Computed values

Crystal, Symmetry, System, Functional, Remark, Result
cubic CrIr3, No. 221, "Au_Ir defect, substitution level 1/24", PBEsol, doubtful, total magnetization of the cell 10.39 μB
monoclinic In2Al5As6Sb, No. 8, "neutral Al_As defect (site 1 of 6), supercell size: 42 atoms", PBEsol, "doubtful: the moment doesn't fit the electron count, so bands are partly filled on this k-mesh", total magnetization of the cell 1.125 μB; largest local spin magnetic moment μ_spin 0.188 μB
orthorhombic magnesium tetraboride, No. 62, "Cr_Mg defect, substitution level 1/8", PBEsol+SOC, "doubtful: the moment doesn't fit the electron count, so bands are partly filled on this k-mesh", total magnetization of the cell 4.135 μB; largest local spin magnetic moment μ_spin 3.450 μB; largest single-atom μ_orb (magnitude) 0.045 μB
orthorhombic Sr4RuGaO8, No. 65, "neutral Ga_i defect, supercell size: 28 atoms", HLE16, not the ground state, total magnetization of the cell 3 μB; largest local spin magnetic moment μ_spin 1.194 μB
orthorhombic VNbO4, No. 51, "neutral Vac_O defect (next to 2 Nb and 1 V), supercell size: 24 atoms", HISS, -, total magnetization of the cell 4 μB; largest local spin magnetic moment μ_spin 1.474 μB
orthorhombic BaTa6O16, No. 38, "Ru_Ta defect (site 4 of 4), 8.33% Ru substitution", BEEF-vdW, -, total magnetization of the cell 3 μB; largest local spin magnetic moment μ_spin 1.842 μB
CuC4N2H4Cl2, -, "Hg_Cu defect in a sheet, substitution level 1/4", r2SCAN+D3(BJ)-ATM, -, total magnetization of the cell 3 μB; largest local spin magnetic moment μ_spin 0.621 μB
CsYbCoS3, Cmcm, "neutral Yb interstitial, 36-atom cell", HSE06, doubtful; 4f moments left out, total magnetization of the cell 12 μB; largest local spin magnetic moment μ_spin 2.523 μB